Computed values

MnHf2 (P-3m1)
functional: DFT-r2SCAN
real part ε1 of the complex permittivity for 633 nm light: -4.5
imaginary part of the dielectric constant at a wavelength of 633 nm: 21

PtSrP (P-6m2)
functional: DFT-r2SCAN
real part ε1 of the complex permittivity for 633 nm light: -7.1
imaginary part of the dielectric constant at a wavelength of 633 nm: 7.1